coesite (silica) | GW (G0W0@r²SCAN) | lowest photon energy hν with α ≥ 10 μm⁻¹: 10.64 eV | reflectance at 589 nm: 4.102 % | refractive index n (λ = 589 nm): 1.508 | k (589 nm): 0.000 | refractive index n (λ = 193 nm): 1.579 | k (193 nm): 0.000; vs observed: refractive index = 1.596 (coesite, single value)
Ba₂AuCuBi₂ (P6̄m2), external pressure of 6 GPa | DFT-r2SCAN (remark: doubtful) | lattice parameter c: 8.830 angstrom